First-principles data

crystal & case & theory & remark & E$_{form}$ (E$_{F}$ = electrode Fermi level, μ referenced to molecular H$_{2}$) [eV] \\
\hline
interstitial hydrogen in an a-Ta$_{2}$O$_{5}$ stack contacted on both sides by TiN(001) electrodes & 1.1 Å from the electrode's outer plane at interface 1, 8.6×10¹³ per cm² & LAK & one site in one model; not checked against measurements & 0.56 \\